Computed values

| formula | system | functional | remark | result |
|---|---|---|---|---|
| amorphous InGaZnO₄ | Ga-site Re, mean over sites | HSE06 | this method failed its lab check; a learned potential made the glass; only 2 of 6 sites gave a value | U_eff (q = 0) 0.05 eV |
| amorphous Y₂O₃ | O-site F, mean over sites | HSE06 | this method failed its lab check; a learned potential made the glass; only 1 of 6 sites gave a value | U_eff (q = 0) -0.01 eV |
| amorphous HfO₂ | Br interstitial defect, mean over sites | HSE06 | this method failed its lab check; a learned potential made the glass | U_eff (q = 0) -1.00 eV |
| amorphous Al₂HfO₅ | Hf-site W, mean over sites | HSE06 | this method failed its lab check; a learned potential made the glass | U_eff (q = +1) 0.95 eV; U_eff (q = 0) 1.11 eV |
| amorphous HfSiO₄ | O self-interstitial, mean over sites | HSE06 | this method failed its lab check; a learned potential made the glass | U_eff (q = 0) 1.15 eV; U_eff (q = -1) -0.21 eV |